Calculated properties

M-phase (P21/c) HfO2 (-101) film with 8 layers of metal ions and vacuum on both sides, peroxide-type oxygen adsorption on both sides, 1 O per side per 35 Å² cell / r2SCAN+rVV10 (remark: not checked against measurements) / CN_eff (cation layer 1 from the surface, two-face average) 5.6 / CN_eff (cation layer 2 from the surface, two-face average) 6.8 / CN_eff (cation layer 3 from the surface, two-face average) 6.7 / CN_eff (cation layer 4 from the surface, two-face average) 6.8
free-standing (001) slab of polar orthorhombic (Pca21) ZrO2 with 6 cation layers, c as the polar axis, biaxial strain of -1.5%, no adsorbates, positive and negative faces defined by the unrelaxed slab's polarization / r2SCAN+rVV10 (remark: not checked against measurements; the film left that phase as it relaxed, and what it became depends on the search) / eff. coordination no., cation layer 1 from the positive-polarization side 4.6 / eff. coordination no., cation layer 2 from the positive-polarization side 5.7 / eff. coordination no., cation layer 3 from the positive-polarization side 6.1 / eff. coordination no., cation layer 4 from the positive-polarization side 6.1 / eff. coordination no., cation layer 5 from the positive-polarization side 5.7 / eff. coordination no., cation layer 6 from the positive-polarization side 4.6
M-phase (P21/c) Hf0.5Zr0.5O2 (010) film with 6 layers of metal ions and vacuum on both sides, alternating planes of hafnium and zirconium, 1 by 2 cell, pristine surfaces / r2SCAN+rVV10 (remark: not checked against measurements) / CN_eff (cation layer 1 from the surface, two-face average) 5.25 / CN_eff (cation layer 2 from the surface, two-face average) 6.5 / CN_eff (cation layer 3 from the surface, two-face average) 6.55
brookite TiO2(001) (Pbca, free-standing slab, 6 cation layers), indexing cell 9.2 Å × 5.4 Å × 5.1 Å, H2O uptake of 1 per 50 Å² per side / r2SCAN+rVV10 (remark: not checked against measurements) / CN_eff (cation layer 1 from the surface, two-face average) 4.5 / CN_eff (cation layer 2 from the surface, two-face average) 5.7 / CN_eff (cation layer 3 from the surface, two-face average) 5.7